{"compound": "Ir(hfac)(CO)2* → Ir(hfac)(CO)* + CO* on Ir(111) at 5.0 O per nm² precoverage", "system": "1.61 nm² cell, hfac: hexafluoroacetylacetonate", "method": "harmonic transition-state theory on r²SCAN+rVV10//rev-vdW-DF2", "remark": "the same calculation in rev-vdW-DF2 missed its lab check on clean surfaces' barriers; may be too fast, as any rise to the separated fragments isn't counted", "lg(k_fwd/s⁻¹) at 200 °C": 7.6, "lg(k_fwd/s⁻¹) at 300 °C": 8.5, "lg(k_fwd/s⁻¹) at 400 °C": 9.2, "common logarithm of the reaction probability per surface collision from the gas phase at 300 °C, layer blocking not included": 0.0}
{"compound": "(CH3)2NNH2* dissociation to CH3N(CH2)NH2* + H* on NH/Rh(111) with 7.9 NH species/nm²", "system": "supercell area of 1.01 nm²", "method": "harmonic transition-state theory on rev-vdW-DF2", "remark": "this method missed its lab check on clean surfaces' barriers; the barrier may be too high, as the path starts above the reactants' lowest state; may be too fast, as any rise to the separated fragments isn't counted", "lg(k_fwd/s⁻¹) at 200 °C": -0.3, "lg(k_fwd/s⁻¹) at 300 °C": 1.9, "lg(k_fwd/s⁻¹) at 400 °C": 3.5, "common logarithm of the reaction probability per surface collision from the gas phase at 300 °C, layer blocking not included": -9.3}